First-principles data

Ca₁₁Mg₉Zn₄ (Cmmm, #65) was studied in DFT (r2SCAN), where its atomic volume equals 28.7 A^3/atom.